GGA-PBEsol predicts that NiCoSi2 [P4/mmm, tetragonal] has a volume per atom of 11 Å3/atom.